DFT results

aqueous half-reaction [CrOF4(OH)]⁻ + 3 H⁺ + 3 e⁻ ⇌ [CrF4(H2O)2]⁻; r2SCAN-D4/SMD//B3LYP-D4 with 12 explicit outer waters (remark: the method's mean absolute error on like measurements is 0.30 V; a relaxation didn't converge; a species often fell apart among outer waters); standard reduction potential E° versus the standard hydrogen electrode: 1.77 V
amorphous InGaZnO4 with 6.9 OH groups/nm², C atom (bonded to 3 H and N; one of 8 alike) of intact adsorbed Sn(NMe2)4, adsorbed at an areal density of 0.86/nm²; r2SCAN ΔSCF on r2SCAN+rVV10 geometries (remark: its lab check passed, but had no case like this; one small patch, and a learned potential made the glass; the surface is metastable, as it has a lower form; at best metastable, as a reacted form is lower); C 1s BE (vs. E_vac of the adsorbate-free surface, one-point calibration to experiment): 290.56 eV
polar orthorhombic (Pca21) HfO2 with Nb on 12.5% of the cation sites and N on 6.25% of the anion sites, stress-free, one quasi-random Hf28Nb4O60N4 cell, uniform polarization reversal with oxygen crossing the cation planes, through Pbcm; DFT-r2SCAN (remark: not checked against measurements); ferroelectric switching barrier: 160.9 meV per formula unit; ΔE between final and initial polarization states, E_final − E_initial, with dopants kept on their original sites: 12.3 meV per formula unit; ½ΔP on switching, c-axis component: 68.9 μC cm⁻²
beryllium-doped Hf0.5Zr0.5O2, antipolar orthorhombic phase (Pbca), 9.38% of cation sites doped, 4.69% of oxygen sites vacant as compensation, cell and ions relaxed to zero stress, single Zr15Hf14Be3O61 SQS cell; HSE06 on r2SCAN+rVV10 geometries (remark: not checked against measurements); ΔE relative to the polar Pca2_1 phase: -23.5 meV per formula unit
the aqueous conversion of [WO(C2H2O3)(OH)2(H2O)] (distorted octahedral, singlet, ligand bound by 1 alcohol O and 1 carboxyl O) to [WO2(C2H3O3)(OH)(H2O)] (octahedral, singlet, ligand bound by 1 alcohol OH and 1 carboxyl O, protonated at coordinated alcohol O), balanced by liquid water; ligand, in any protonation state: glycolate; r2SCAN-D4/SMD//B3LYP-D4 with no outer waters (remark: not checked against measurements); standard Gibbs energy change at 25 °C: 18.5 kJ/mol
CaPb (#123), relaxed using the r2SCAN functional; LAK (remark: the lattice has imaginary phonons at 295 K in one or more functionals); resistivity–mean free path product for transport along a, constant-λ approximation: 11.2 ×10⁻¹⁶ Ω m²; resistivity–mean free path product for transport along c, constant-λ approximation: 35.5 ×10⁻¹⁶ Ω m²; resistivity times electron mean free path (same λ for all states, from the directional mean of the conductivity): 14.5 ×10⁻¹⁶ Ω m²
α-cristobalite SiO2(101) slab bearing 4.9 NH2 per square nanometer of surface, band of the rock of NH2 bonded to Si (2 modes per cell) at the reacting site after the step N-H* + Hf(NEtMe)4 → N-Hf(NEtMe)3* + HNEtMe, supercell cross-section 1.6 nm²; r2SCAN+rVV10 (remark: such values missed their lab check in r2SCAN+rVV10; one of several forms of this termination; the product may have lower forms); intensity-weighted average harmonic wavenumber: 895 1/cm; harmonic frequency of the deuterated isotopologue (D replacing H): 741 1/cm
clean Si(100)-p(2×2) with buckled dimers, C atom (in C2H5S; bonded to 3 H and C) of reacted EtSH (split into C2H5S (on Si) and H (on Si)), adsorbed at an areal density of 0.85/nm²; PBEsol ΔSCF on r2SCAN+rVV10 geometries (remark: its lab check passed, but had no case like this; other products may be lower); C 1s BE (vs. E_vac of the adsorbate-free surface, one-point calibration to experiment): 290.02 eV
o-phase Hf0.5Zr0.5O2(100) on an amorphous SiO2 layer, Zr atom (bonded to 6 O at 1.97 to 2.25 Å; 2.4 Å from the defect's centre; 1.1 Å into the orthorhombic Hf0.5Zr0.5O2 from the interface) at an O vacancy (charge +2; 0.3 Å into the orthorhombic Hf0.5Zr0.5O2 from the interface) in a stack; r2SCAN ΔSCF on HSE06 geometries (remark: atoms' shifts narrowly missed their lab check; one small model of the interface; the alloy is an ordered stand-in; includes a wider rearrangement of the stack; atoms move off their sites; the defect has rebonded away from its first site); core-level Zr 3d binding-energy shift (relative to the mean line inside the orthorhombic Hf0.5Zr0.5O2 without the defect): 0.51 eV
non-crystalline In–Ga–Zn oxide with [In]:[Ga]:[Zn] = 2:1:1, In atom (bonded to 5 O; 3.72 Å from the defect) at an O vacancy holding one H (charge +1; as H on metal; the missing O was bonded to 2 Ga and 1 Zn; nearest metals Ga at 1.8 Å, Zn at 1.9 Å, Ga at 2.6 Å, Ga at 2.7 Å and Ga at 3.7 Å); DFT-r2SCAN (remark: such values missed their lab check, which had only other elements; a learned potential made the glass); ¹¹⁵In quadrupolar coupling constant C_Q: 123 MHz; EFG asymmetry parameter η: 0.12
reaction GaH(OH)(g) → Ga(OH)(g) + H(g); r2SCAN-D4//ωB97X-D3(BJ) (remark: not checked against measurements); bond strength (BDE, 0 K): 1.21 eV
reaction IrF3(OH)(g) → IrF2(OH)(g) + F(g); ωB97M-V//ωB97X-D3(BJ) (remark: not checked against measurements); bond strength (BDE, 0 K): 3.68 eV
the reaction CH3C(C)OH* + O* → CH3C(C)O* + OH* on Ru(0001); rev-vdW-DF2 (remark: this method missed its lab check; no saddle was found on the path; the top lies below the separated reactants or products); activation energy along the proposed path, from separately adsorbed reactants: 0.36 eV
gas-phase dissociative ionization e⁻ + Zn(OtBu)2 → Zn(OtBu) + OtBu⁺ (rearranged) + 2 e⁻; PBE0-D3(BJ)//ωB97X-D3(BJ) (remark: not checked against measurements); thermochemical onset at 0 K: 9.43 eV
CCHCHCHCHC on the (111) surface of rhodium; rev-vdW-DF2 (remark: this method missed its lab check); formation energy w.r.t. CH4(g) + H2(g): 5.46 eV
N occupying the oxygen site in amorphous 1:2:1 In-Ga-Zn oxide, local environment of the original O: Ga–O 1.95 and 1.98 Å, Zn–O 2.03 Å, In–O 2.16 Å; DFT-HSE06 (remark: a learned potential made the glass; not checked against measurements, and a related check on crystals missed; one site in one model); ε(+1/−1) − Ev: 1.83 eV